Simulation summary

a near-interface Si dangling bond backed by three O, SiO2 on Si(110) (4.3 Å into the amorphous SiO2 from interface 2, total charge 0, reaction: Si• + HF → Si-F + H) was studied in r2SCAN+rVV10 (remark: one path at one site in one model; the released atom ends up bonded, not free; may include a change elsewhere in the stack; the reactants have a lower arrangement; not checked against measurements), where its forward energy barrier equals 0.25 eV.
Within r2SCAN, a C dangling bond (backed by three Si) near the interface of SiO2 on the polar faces of 4H-SiC (0.8 Å into the 4H-SiC from interface 2, the C face, (000-1), of 4H-SiC against SiO2, total charge 0, reaction: C• + H2 → C-H + H) (remark: one path at one site in one model; the H2 is bound to the site; the released atom ends up bonded, not free; the start is hardly a minimum; the same calculation in HSE06 missed its lab check) is found to have a forward energy barrier of 0.00 eV and a reaction energy, ΔE of -0.92 eV.